Simulation summary

Formula, Case, Method, Remark, Δz from the sheet mid-plane (positive upward) [Å]
"1T-TiS₂ monolayer, free-standing, with one top-side S point vacancy and one Sn atom", at its adsorption site for approach from above, r2SCAN+rVV10, this method missed its lab check, 2.40